crystal  case  theory  remark  C_Q (e²qQ/h) of ⁷¹Ga [MHz]  EFG asymmetry parameter η
amorphous InGaZnO4 (cooled at 270 K/ps)  Ga atom (neighbours O at 1.85, 1.87, 1.96 and 2.06 Å; H at 1.67 Å; nearest metal Zn at 2.82 Å; 1.67 Å from the defect) at interstitial H (charge -1; as H on metal; nearest metals Ga at 1.7 Å, Ga at 1.8 Å, Ga at 2.5 Å, In at 2.8 Å and Ga at 3.2 Å)  r2SCAN meta-GGA  such values missed their lab check; a learned potential made the glass; usually not the lowest form at this charge; includes a lasting rearrangement of the glass  7.3  0.62
amorphous Ga2O3  Ga atom (bonded to 5 O at 1.85 to 2.02 Å), defect-free, quenched sample 1  r2SCAN meta-GGA  such values missed their lab check; a learned potential made the glass  -24.3  0.28
amorphous oxide with a metal composition of In:Ga:Zn = 1:2:1  Ga atom (bonded to 4 O; 3.88 Å from the defect) at an O vacancy holding two H (charge 0; as two H on metals; the missing O was bonded to 3 In; nearest metals In at 2.1 Å, In at 2.1 Å, In at 2.1 Å, Ga at 3.2 Å and Zn at 3.7 Å)  r2SCAN meta-GGA  such values missed their lab check; a learned potential made the glass  15.7  0.85